First-principles data

compound; space group; functional; workfunction [eV]
OsAl(310) surface; Pm3̄m; GGA-PBEsol; 4.45
W₃Al₂C(310) surface; P4₁32; r²SCAN; 4.39